Computed values

Formula & Case & Theory & Remark & ΔIIR gained per cell (equal-height single line) [km/mol] \\
\hline
α-cristobalite SiO2(101) with a single-silanol density of 4.9 nm⁻² & gain peak (mostly the antisymmetric C-H stretch of CH2 bonded to two C) in the infrared difference spectrum (after less before, reacting groups only, field normal to the surface, 20 cm-1 line width) of the step O-H* + SiMe3(NC4H8) → O-SiMe2(NC4H8)* + CH4, cell area 1.6 nm² & r2SCAN+rVV10 & not checked against measurements; the product may have lower forms & 28 \\